r2SCAN+rVV10 gives the reaction Hf-O + HBr → Hf-Br + H-O of one molecule with one Hf-O bond in non-crystalline Hf2Si2O5N2 (in the final state after cleaving one typical 1.97 Å bond of a 132° Hf–O–Hf bridge, attacked Hf center with 4 O and 2 N ligands, leaving O linked to 2 Hf) (remark: a learned potential made the glass; other bonds change too; the molecule falls apart with no barrier; the attacked bond doesn't fully break) an atoms-in-molecules (AIM) charge on the Hf undergoing attack of 2.56 e, a Bader effective charge of the departing O atom of -1.32 e, an AIM charge on the bromine atom from the reactant molecule of -0.59 e and a QTAIM charge of the transferred H atom of 0.66 e.